First-principles data

formula, symmetry, theory, ΔH_f [eV atom⁻¹]
Sn₇Mo₃Se₆, P-6m2, r²SCAN+rVV10, -0.4
LiBaP, P6₃/mmc, r²SCAN, -1.1
MgNi₃H, Pm-3m, r²SCAN, -0.1
wurtz-stannite Cu₂CdSiSe₄, -, r²SCAN, -0.5
Cs₂OsO₄, Cmc2₁, r²SCAN, -1.5
CaHg₂TiCl₆, Fm-3m, r²SCAN+rVV10, -1.6
3R-Nb₂CS₂, -, r²SCAN, -1.0
Rb₂Au₃Tl, Pmma, r²SCAN+rVV10, -0.3
RbScO₂, P6₃/mmc, HSE06, -2.8
RaBe₃O₄, P-62c, r²SCAN, -2.9
MgNi3C, Pm-3m, PBEsol, -0.2
Li₈TiS₆, P6₃cm, r²SCAN, -1.5
Tl₂BiSbS₄, Cm, r²SCAN, -0.4
Hf₃H₂F₁₀, P-1, r²SCAN, -3.4
RbNaBe₂P₂, P-3m1, r²SCAN, -0.5
AgOsO₃, Fd-3m, r²SCAN, -0.8
Zr3Cu4Ge2, P-62m, r²SCAN, -0.5
CsRuPt₃P₂, P4/nmm, PBEsol, -0.5
Ca₅MgP₄, Pnma, r²SCAN+rVV10, -1.3
NASICON-type KZr₂(AsO₄)₃, -, r²SCAN+rVV10, -2.3
SrMg₂Zn₂, I4/mmm, PBEsol, -0.2
MgSb₂Te₄, R-3m, rev-vdW-DF2, -0.3
LiYSe2, R-3m, r²SCAN+rVV10, -2.0
Ca₃O₂Te, P-3m1, r²SCAN, -2.5